Computed values

Compound  Space group  Method  Result
orthorhombic perovskite yttrium indate  -  r²SCAN+rVV10  formation energy -2.9 eV per atom
Al2Co4RuSi3  Amm2  PET-OMat-S (machine-learned potential)  incompressibility 204 GPa